DFT results

TaVSe2 in R-3m
functional: LDA
remark: doubtful
DOS near E_F (about ±0.2 eV): 1.115 states/eV per atom
average Fermi velocity: 3.300 10⁵ m/s